Calculated properties

We ran r2SCAN meta-GGA on NiAlSi [R-3m, rhombohedral] and found that its nickel 3d occupation number per atom is 8.9, its occupied Ni 3d band center relative to the Fermi level is -2.88 eV, its aluminum 3p occupation number per atom is 2.2, its occupied Al 3p band center relative to the Fermi level is -4.18 eV, its silicon 3p occupation number per atom is 2.8 and its occupied Si 3p band center relative to the Fermi level is -4.20 eV.

We ran r2SCAN meta-GGA on AgVS2 [P-6m2] and found that its silver 4d occupation number per atom is 9.8, its centre of gravity of the occupied Ag 4d states with respect to the top of the valence band is -4.72 eV, its vanadium 3d occupation number per atom is 3.9, its centre of gravity of the occupied V 3d states with respect to the top of the valence band is -2.34 eV, its sulfur 3p occupation number per atom is 4.6 and its centre of gravity of the occupied S 3p states with respect to the top of the valence band is -4.13 eV.

We ran r2SCAN meta-GGA on ordered Cs1.5K0.5ZnH4 [P-3m1, trigonal] and found that its hydrogen 1s occupation number per atom is 1.6 and its centre of gravity of the occupied H 1s states with respect to the top of the valence band is -1.27 eV.

We ran r2SCAN meta-GGA on Ba5Au3 [C2/m, monoclinic] and found that its barium 5p occupation number per atom is 6.0, its occupied Ba 5p band center relative to the Fermi level is -14.55 eV, its gold 5d occupation number per atom is 9.8 and its occupied Au 5d band center relative to the Fermi level is -4.67 eV.

We ran r2SCAN meta-GGA on Pd8Ag2Bi [C2/m, monoclinic] and found that its palladium 4d occupation number per atom is 9.4, its occupied Pd 4d band center relative to the Fermi level is -2.33 eV, its silver 4d occupation number per atom is 9.8, its occupied Ag 4d band center relative to the Fermi level is -4.25 eV, its bismuth 6s occupation number per atom is 1.7 and its occupied Bi 6s band center relative to the Fermi level is -11.62 eV.

When gadolinium vanadate [P4/nbm, tetragonal] is calculated with r2SCAN meta-GGA, the oxygen 2p occupation number per atom is 4.8 and the centre of gravity of the occupied O 2p states with respect to the top of the valence band is -2.47 eV.

We ran r2SCAN meta-GGA on Sc4Ni2RhAu [R-3m, rhombohedral] and found that its scandium 3d occupation number per atom is 1.9, its occupied Sc 3d band center relative to the Fermi level is -2.28 eV, its nickel 3d occupation number per atom is 8.9, its occupied Ni 3d band center relative to the Fermi level is -1.87 eV, its rhodium 4d occupation number per atom is 8.4 and its occupied Rh 4d band center relative to the Fermi level is -2.95 eV.

When C18H13Br3N2O [P-1, triclinic] is calculated with r2SCAN+rVV10, the carbon 2p occupation number per atom is 2.7, the centre of gravity of the occupied C 2p states with respect to the top of the valence band is -5.20 eV, the hydrogen 1s occupation number per atom is 0.7, the centre of gravity of the occupied H 1s states with respect to the top of the valence band is -6.02 eV, the oxygen 2p occupation number per atom is 4.6 and the centre of gravity of the occupied O 2p states with respect to the top of the valence band is -3.49 eV.

We ran r2SCAN meta-GGA on Y10Al4Ge11 [C2/m, monoclinic] and found that its yttrium 4d occupation number per atom is 2.1, its occupied Y 4d band center relative to the Fermi level is -2.04 eV, its aluminum 3p occupation number per atom is 2.1, its occupied Al 3p band center relative to the Fermi level is -3.34 eV, its germanium 4s occupation number per atom is 1.3 and its occupied Ge 4s band center relative to the Fermi level is -8.59 eV.

We ran r2SCAN meta-GGA on CsCoIO6 [P312, trigonal] and found that its cesium 5p occupation number per atom is 6.0, its centre of gravity of the occupied Cs 5p states with respect to the top of the valence band is -6.14 eV, its cobalt 3d occupation number per atom is 7.0, its centre of gravity of the occupied Co 3d states with respect to the top of the valence band is -2.57 eV, its iodine 5p occupation number per atom is 1.5 and its centre of gravity of the occupied I 5p states with respect to the top of the valence band is -6.49 eV.

When Rb2SiH2F4 [C2/m] is calculated with r2SCAN meta-GGA, the fluorine 2p occupation number per atom is 5.7 and the centre of gravity of the occupied F 2p states with respect to the top of the valence band is -3.35 eV.

When Tl2PbNp3O12 [C2/m, monoclinic] is calculated with r2SCAN+U, the oxygen 2p occupation number per atom is 4.4 and the centre of gravity of the occupied O 2p states with respect to the top of the valence band is -2.48 eV.